Within DFT-PBEsol, Mn substituting for Co in CoAl5 (I4/mcm) (1 in 4) is found to have a substitution energy of 1.1 eV.

Within PET-OMat-S (machine-learned potential), SmAu2Si2 (I4/mmm) is found to have a ΔE<sub>f</sub> of -0.6 eV/atom.